DFT results

Si vacancy near the interface of SiO2 on Si(001) under 1.5% biaxial compression, 7.7 Å into the Si from interface 1, at a site bonded to 4 Si; HSE06 hybrid DFT (remark: one site in one model; this method missed its lab check; includes rebonding); vertical level above valence band of Si (charge 0 to -1): 0.88 eV; relaxation energy after the vertical transition (charge 0 to -1): 0.30 eV; vertical level above valence band of Si (charge -1 to 0): 0.32 eV; relaxation energy after the vertical transition (charge -1 to 0): 0.26 eV; mass-weighted displacement ΔQ between the charge states (0/-1): 7.4 amu^½ Å
dangling bond on a silicon atom with two nitrogen and one oxygen nearest neighbors, in the vicinity of the Si4O5N2/Si(001) interface, distance from interface 1 into the amorphous Si4O5N2: 1.9 Å; HSE06 hybrid DFT (remark: one site in one model; one charge is only metastable; this method missed its lab check); vertical level above valence band of Si (charge -1 to 0): 0.36 eV; relaxation energy after the vertical transition (charge -1 to 0): 1.24 eV; mass-weighted displacement ΔQ between the charge states (0/-1): 2.1 amu^½ Å
a Si vacancy near the interface of HfO2 on Si(001), 1.7 Å into the Si from interface 1, the upper (001) face of Si against HfO2, at a site bonded to 4 Si; HSE06 hybrid DFT (remark: one site in one model; the carrier is trapped on other atoms nearby; not converged with the cell's size; this method missed its lab check; includes rebonding); vertical level above valence band of Si (charge -1 to -2): 1.60 eV; relaxation energy after the vertical transition (charge -1 to -2): 0.56 eV; vertical level above valence band of Si (charge -2 to -1): 0.79 eV; relaxation energy after the vertical transition (charge -2 to -1): 0.25 eV; mass-weighted displacement ΔQ between the charge states (-1/-2): 6.2 amu^½ Å
Si DB with three Si nearest neighbours near the interface of Si(001)/SiO2/HfO2:Al, depth 0.7 Å in the Si, lower (001) face against SiO2, interface 4; HSE06 hybrid DFT (remark: one site in one model; this method failed its lab check); vertical level above valence band of Si (charge +1 to 0): 0.35 eV; relaxation energy after the vertical transition (charge +1 to 0): 0.27 eV; mass-weighted displacement ΔQ between the charge states (+1/0): 2.6 amu^½ Å